Formula	Space group	System	Theory	Remark	Cell volume per atom [Å³ per atom]
intermetallic TiTaNiCu$_{2}$	P4/nmm	ε$_{biax}$ = -3.6% in the (110) plane	EAM (force field)	doubtful: it relaxed to a cell whose proportions differ from the given one's by over 8%	13
CaZrN$_{2}$ (calcium zirconium nitride)	R-3m	P2/m chemical order, 50% hetero-pairs	r²SCAN	-	13
Al$_{6}$NP$_{4}$As	P3m1	under 6 GPa pressure	r²SCAN	-	18
Ga$_{4}$SiC$_{4}$	P6$_{3}$mc	ε$_{biax}$ = -0.75% in the (0001) plane	MACE-MPA-0 (machine-learned potential)	-	12